Computed values

crystal & system & theory & remark & result \\
\hline
Si(001)-2×1 with all other surface sites capped by H & band of the Ge-Cl stretch of Cl bonded to Ge (one mode per cell) at the reacting site before the step Cl* + H* → HCl(g) (with one atom from each of two neighbouring top atoms that aren't dimerised (GeH-Cl and GeH-H); each site atom also has an outer H), 2.4 nm² cell & DFT-PBEsol & not checked against measurements; rough, from few k-points & I_IR per cell (in-plane, x + y) 12 km/mol \\
α-cristobalite SiO2(101) surface with 4.9 NH2/nm² & band of the symmetric N-H stretch of weakly hydrogen-bonded NH2 bonded to Si (the lower in wavenumber of 2 such; 4 modes per cell) at the reacting site before the step N-H* + HfCl4 → N-HfCl3* + HCl, 1.6 nm² cell & DFT-PBEsol & not checked against measurements; one of several forms of this termination & IR intensity per cell with the field normal to the surface 12 km/mol \\